Within SevenNet-0 (machine-learned potential), tetragonal Ba₂CrVSO₅ (No. 107) (on the lattice of Ba2CrNbSO5) is found to have a lowest optical phonon frequency at Γ (imaginary shown as negative) of -185.8 1/cm.
rhombohedral Mg₃ZnGe₂O₈ (No. 166) was studied in PET-OMAD-S (machine-learned potential), where its bulk elastic modulus equals 171 GPa.